Simulation summary

GaNi6Hf (#123) by PET-OMat-S (machine-learned potential) (remark: without LO-TO splitting) → highest optical phonon frequency at Γ 262 cm-1
ZnCuY2P2O2 (#115) by PBEsol (remark: without LO-TO splitting) → highest optical phonon frequency at Γ 543 cm-1